orthorhombic Au4ZnIn intermetallic in Imma by r2SCAN -> electrons per atom (filled shells, In 5p) 2.3, band centre from the Fermi level (filled shells, In 5p) -4.18 eV
MgPd5Cu2 in I4/mmm by r2SCAN -> electrons per atom (filled shells, Pd 4d) 9.4, band centre from the Fermi level (filled shells, Pd 4d) -2.68 eV, electrons per atom (filled shells, Cu 3d) 9.8, band centre from the Fermi level (filled shells, Cu 3d) -2.23 eV